rev-vdW-DF2 predicts that CH2C(O)CHC(CH)O on I-precovered Rh(111) (3.0 I/nm²) (1.01 nm² cell) has a minimum bond length from adsorbed-species carbon to surface rhodium of 2.04 Å, a minimum bond length from adsorbed-species oxygen to surface rhodium of 2.06 Å, a longest C-C bond length in the adsorbate of 1.50 Å and a longest C-O bond length in the adsorbate of 1.31 Å.